First-principles data

InGaZnO4 quenched into the amorphous state at 3 K ps⁻¹, Ga atom (bonded to 4 O at 1.81 to 1.85 Å), non-defective cell, melt-quench realization 8; DFT (r2SCAN) (remark: such values missed their lab check; a learned potential made the glass; the sign means little, as η is near 1); ⁷¹Ga C_Q 8.6 MHz; η (EFG) 0.95